monoclinic Nb2Mo3Se10 (space group Cm) by r2SCAN+D3(BJ) => volume per atom 20.9 Å³/atom